Q: What does r2SCAN+U give for Nd2Co(SO4)2(TeO3)2 in P-1?
A: The electron density of states mass is 8.1 m_e, the effective density of conduction states at 300 K is 5.7e+20 per cm³, the distance to the next conduction band of its spin is 0.34 eV, the distance to the conduction bottom of the other spin is 0.41 eV, the hole mass is 14 m_e and the hole density of states mass is 7.3 m_e.

Task: estimate the r2SCAN+rVV10 result for monoclinic NpB2O6 in C2, no. 5.
Answer: electron density of states mass 37 m_e, effective density of conduction states at 300 K 5.5e+21 per cm³, distance to the next conduction band of its spin 0.35 eV, hole density of states mass 28 m_e, effective density of valence states at 300 K 3.7e+21 per cm³ and distance to the next valence band of its spin 1.06 eV

Q: What does r2SCAN+U give for TlMnF4·H2O in C2/c?
A: The electron density of states mass is 3.2 m_e, the effective density of conduction states at 300 K is 1.4e+20 per cm³, the distance to the next conduction band of its spin is 0.00 eV, the distance to the conduction bottom of the other spin is 0.15 eV, the hole mass is 16 m_e and the hole density of states mass is 10 m_e.

Q: What does r2SCAN+U give for Ta2VO6 in C2/m?
A: The electron density of states mass is 2.0 m_e, the effective density of conduction states at 300 K is 7.1e+19 per cm³, the distance to the next conduction band of its spin is 0.13 eV, the hole mass is 22 m_e, the hole density of states mass is 24 m_e and the effective density of valence states at 300 K is 3e+21 per cm³.

Task: estimate the r2SCAN meta-GGA result for tetragonal LiCmMo2O8 in I-4, no. 82.
Answer: electron density of states mass 3.0 m_e, effective density of conduction states at 300 K 1.3e+20 per cm³, distance to the next conduction band of its spin 0.14 eV, hole mass 17 m_e, hole density of states mass 12 m_e and effective density of valence states at 300 K 1.1e+21 per cm³

Q: What does r2SCAN meta-GGA give for orthorhombic Ce2PdS4 in Fdd2, no. 43?
A: The electron density of states mass is 22 m_e, the effective density of conduction states at 300 K is 2.5e+21 per cm³, the distance to the next conduction band of its spin is 0.00 eV, the hole mass is 3.5 m_e, the hole density of states mass is 5.2 m_e and the effective density of valence states at 300 K is 2.9e+20 per cm³.

Q: What does r2SCAN+U give for Sr2CeUO6 in P21/c?
A: The electron density of states mass is 2.6 m_e, the effective density of conduction states at 300 K is 1.1e+20 per cm³, the distance to the next conduction band of its spin is 0.00 eV, the distance to the conduction bottom of the other spin is 0.14 eV, the hole density of states mass is 32 m_e and the effective density of valence states at 300 K is 4.5e+21 per cm³.

Task: estimate the r2SCAN+rVV10 result for monoclinic PbTcBr6 in C2/m, no. 12.
Answer: electron density of states mass 8.5 m_e, effective density of conduction states at 300 K 6.2e+20 per cm³, distance to the next conduction band of its spin 0.00 eV, hole mass 1.8 m_e, hole density of states mass 5.5 m_e and effective density of valence states at 300 K 3.2e+20 per cm³

Task: estimate the r2SCAN meta-GGA result for monoclinic Rb2K3IrO6 in C2/m, no. 12.
Answer: electron density of states mass 15 m_e, effective density of conduction states at 300 K 1.4e+21 per cm³, distance to the next conduction band of its spin 0.34 eV, hole mass 22 m_e, hole density of states mass 19 m_e and effective density of valence states at 300 K 2.1e+21 per cm³

Task: estimate the r2SCAN+rVV10 result for orthorhombic Ag(NH3)CN in Pbcm, no. 57.
Answer: electron density of states mass 1.4 m_e, effective density of conduction states at 300 K 4.2e+19 per cm³, distance to the next conduction band 0.00 eV, hole mass 0.77 m_e, hole density of states mass 1.4 m_e and effective density of valence states at 300 K 4.2e+19 per cm³

Task: estimate the r2SCAN meta-GGA result for trigonal AgPuF6 in P-31c, no. 163.
Answer: electron density of states mass 37 m_e, effective density of conduction states at 300 K 5.6e+21 per cm³, distance to the next conduction band of its spin 0.00 eV, distance to the conduction bottom of the other spin 0.42 eV, hole mass 11 m_e and hole density of states mass 7.4 m_e

Task: estimate the r2SCAN+rVV10 result for monoclinic SF6.
Answer: electron density of states mass 1.2 m_e, effective density of conduction states at 300 K 3.3e+19 per cm³, distance to the next conduction band 0.65 eV, hole mass 25 m_e, hole density of states mass 24 m_e and effective density of valence states at 300 K 2.9e+21 per cm³